DFT results

Formula, Space group, Case, Theory, ΔH_f [eV per atom]
orthorhombic NaCaMnO₄, "Cmcm, #63", -, r2SCAN+U, -2.19
MnFe2Al3, P4/mmm, no spin, DFT-r2SCAN, 0.01